First-principles data

ωB97M-V/SMD//B3LYP-D4 predicts that the eighth transition state in the aqueous cleavage of the Si-N bond of Si(NH2)2(OH)-NHSiH3 (a cluster model of silicon nitride) by water (helped by H3PO4) (3 further explicit waters, etchant at 1 mol/L, associative path; at this point: Si-N breaks) has a Wiberg bond index of the Si–N bond to the leaving group of 0.19, an IAO atomic charge at the Si centre of 1.82 e and a charge of the departing N atom in the intrinsic atomic orbital basis of -0.98 e.
LDA gives Li and Al co-doped wurtzite ZnO (8.33% and 8.33% of cation sites, respectively) (no applied stress, one SQS realization with cell contents Zn40Li4Al4O48, uniformly poled (one domain)) (remark: not checked against measurements) an elastic modulus C11 of 207 GPa, an elastic modulus C12 of 123 GPa, an elastic modulus C13 of 107 GPa, an elastic modulus C33 of 206 GPa and an elastic modulus C44 of 38 GPa.
transition-state theory on rev-vdW-DF2//r²SCAN+rVV10 predicts that the reaction GeH4(g) + Cl* → H* + GeH3Cl(g) (exchange with a surface group; the two bonds swap partners) at a surface Si atom on strained Si0.5Ge0.5(001)-(2×1):Cl, lattice-matched in plane to Si (strain −2.0%) (2.36 nm² slab cell) (remark: not checked against measurements; one random arrangement of the alloy) has a log10 of the gas-surface reaction rate in s⁻¹ per free site at a reactant gas pressure of 1 Torr and 400 °C of -7.1, a log10 of the gas-surface reaction rate in s⁻¹ per free site at a reactant gas pressure of 1 Torr and 600 °C of -4.7, a log10 of the gas-surface reaction rate in s⁻¹ per free site at a reactant gas pressure of 1 Torr and 800 °C of -3.2 and a log10 of the gas-surface reaction rate in s⁻¹ per free site at a reactant gas pressure of 1 Torr and 1000 °C of -2.1.
r²SCAN+rVV10//rev-vdW-DF2 gives the reaction Ni(CH2CHCH)* → Ni* + CH2CHCH* on Al/Ni-terminated NiAl(110) precovered with 6.4 Al(CH3) per nm² (simulation cell of 0.94 nm² in the surface plane) (remark: the same calculation in rev-vdW-DF2 missed its lab check on clean surfaces' barriers; the barrier may be far too high, as the path may not begin at the reactant's lowest pose; the saddle has no imaginary mode on a rigid slab; the barrier may be too low, as DFT didn't follow the whole path) a transition-state energy relative to that on the clean surface, both referenced to the gas phase of 0.64 eV.